Computed values

compound & symmetry & theory & volume [Å³/atom] \\
\hline
hexagonal U2Os3Ir & No. 194 & r²SCAN & 17.8 \\
tetragonal KSr5Ti4V2N12 & No. 99 & r²SCAN & 14.3 \\
RuB3 & Pmm2 & r²SCAN & 8.4 \\
Sc2IrO5 & Cmcm & r²SCAN & 12.9 \\